* TaSbO5 (space group C2/m): SevenNet-l3i5 (machine-learned potential) lowest zone-centre optic mode frequency (negative when imaginary) 25.72 1/cm